DFT results

At the HSE06 level, Ge3P4 (space group P-43m) shows a calculated minimum direct band gap of 0.81 eV.

According to r2SCAN+rVV10, SiTe (space group R3m) has a V/N of 25 Å³ per atom.

At the r2SCAN level, Fe4O5 (space group Cmcm, No. 63) shows a mass density of 5.73 g/cm^3, a signed distance to the hull of all other phases (positive above) of 90 meV/atom, an atomisation energy per atom of 5.16 eV per atom and a density of states at the Fermi level of 0.23 per eV per atom.

At the PBEsol level, ErTaSi (space group P4/nmm) shows a mass density of 10.58 g/cm^3, a signed distance to the hull of all other phases (positive above) of 3 meV/atom and a density of states at the Fermi level of 0.69 per eV per atom.

At the r2SCAN level, Sc6As5S(10-1) surface (space group C2/m, No. 12) shows a work function of 3.8 eV.

At the an optimally tuned hybrid with spin-orbit coupling level, Al2SiTe (space group I-42d, No. 122) shows a calculated band gap of 1.6 eV.

At the PBEsol level, Hf3Zr2N4 (space group C2/m) shows an incompressibility of 232 GPa.

According to r2SCAN, Ni4Nb5P4(301) surface (space group I4/m, No. 87) (spin polarisation off) has a surface energy of 2.2 J/m^2.

At the r2SCAN level, Pr2Zn3Ge6 (space group Cmcm) shows a modulus of rigidity (G) of 52 GPa and a Young's modulus of elasticity of 129 GPa.

According to r2SCAN+U, Ba2ZnMoO6 (space group Fm-3m) has a V/N of 13 Å³ per atom.

According to r2SCAN, CdSc2O (space group R-3m, No. 166) has an incompressibility of 101 GPa.

According to a learned potential, on slabs that it relaxed and DFT didn't, Al2ScGe (space group I4/mmm, No. 139) has an average surface energy of the equilibrium crystal shape from slabs relaxed with a machine-learned potential rather than DFT of 1.381 J/m^2, an area fraction of the dominant facet family in the Wulff shape (MLIP-relaxed slabs, no DFT relaxation) of 24 %, a Wulff shape flatness (MLIP-relaxed slabs, no DFT relaxation) of 1, an elongation of the Wulff polyhedron based on surface slabs relaxed by a machine-learned force field instead of DFT of 1.05 and a Wulff shape sphericity (MLIP-relaxed slabs, no DFT relaxation) of 0.97.